| Formula | System | Functional | Remark | Result |
|---|---|---|---|---|
| a Ga vacancy with added 2 H near the interface of Al2O3 on As-terminated In0.5Ga0.5As(001) | 5.4 Å into the In0.5Ga0.5As from interface 1, the upper As-terminated (001) face of In0.5Ga0.5As against Al2O3 | r2SCAN meta-GGA | one site in one model; one charge is only metastable; the same calculation in HSE06 missed its lab check | (+1/0) charge transition level above the VBM of In₀.₅Ga₀.₅As -0.25 eV; (+1/-1) charge transition level above the VBM of In₀.₅Ga₀.₅As -0.20 eV; (0/-1) charge transition level above the VBM of In₀.₅Ga₀.₅As -0.15 eV |
| amorphous oxide of In and Zn in the atomic ratio 2:1 | Zn atom (bonded to 4 O; 3.85 Å from the defect) at interstitial H (charge -1; as H on metal; nearest metals Zn at 1.7 Å, In at 1.9 Å, Zn at 2.8 Å, Zn at 3.0 Å and Zn at 3.4 Å) | r2SCAN meta-GGA | not checked against measurements; a learned potential made the glass; usually not the lowest form at this charge; includes a lasting rearrangement of the glass; without the cell's charged background, about 0.2 eV higher per unit of positive charge; with the core hole its sign may differ | Zn 1s binding energy shift without final-state effects, relative to the Zn average in the defect-free film -0.11 eV; change in the atom's initial-state Zn 1s binding energy on introducing the defect -0.41 eV |
| clean Si(001)-2×1 | band of the wag of BH2 bonded to C and Si (one mode per cell) at the reacting site after the step BH3(g) → BH2* + H* (at the two atoms of one dimer (bare Si and bare C)), 2.4 nm² cell | rev-vdW-DF2 | the product may have lower forms | ω_harm 951 cm⁻¹ |
| a-In₂O₃ | In atom (bonded to 6 O at 2.14 to 2.24 Å), pristine structure from quench run 7 | r2SCAN meta-GGA | such values missed their lab check, which had only other elements; a learned potential made the glass | ¹¹⁵In quadrupole coupling C_Q (eQV_zz/h) 119 MHz; quadrupolar asymmetry 0.86 |
| Al2O3 on 4H-SiC(0001) | O atom (bonded to 4 Al at 1.85 to 2.27 Å; 2.4 Å from the defect's centre; 2.2 Å into the amorphous Al2O3 from the interface at the C face (000-1) of 4H-SiC) at an O vacancy (charge +2; 2.1 Å into the amorphous Al2O3 from the interface at the C face (000-1) of 4H-SiC) in a stack | PBEsol ΔSCF on HSE06 geometries | atoms' shifts narrowly missed their lab check; one small model of the interface; includes a wider rearrangement of the stack | O 1s core-level shift relative to the same atom in the defect-free structure 1.51 eV; contribution of initial-state effects to the oxygen 1s XPS shift compared with the same atom without the defect 1.60 eV; O 1s ΔBE, final-state part (with defect minus without, same atom) -0.09 eV |
| reaction Al(CH₃)₂Cl* → Al(CH₃)Cl* + CH₃* on Al/Sc-terminated Al₃Sc(111) precovered with 8.6 CH₃ per nm² | slab area 1.16 × 10⁻¹⁴ cm² per cell | r2SCAN+rVV10//rev-vdW-DF2 | the same calculation in rev-vdW-DF2 missed its lab check on clean surfaces' barriers; it binds differently on the clean surface | transition-state destabilisation relative to the clean surface, both energies referenced to the gas (positive = less stable) 2.61 eV |
| P_Mo substitution at the coincidence-site-lattice interface between tetragonal MoSi₂(110) and a graphene bilayer | 0.71 nm² per solute atom, 4:13 coincidence of surface unit cells, 13.9° in-plane rotation, strain in graphene of 2.1% and 1.8% | rev-vdW-DF2 | not checked against measurements; an idealized interface, with no sites tried inside the graphene | solute binding energy at the most stable site relative to a substitutional site in bulk MoSi₂, negative if bound -4.00 eV |
| the gas-phase dissociative ionization e⁻ + ScCp2Br → ScCpBr + Cp⁺ + 2 e⁻ | - | PBE0-D3(BJ)//ωB97X-D3(BJ) | not checked against measurements | 0 K thermochemical threshold energy 12.31 eV |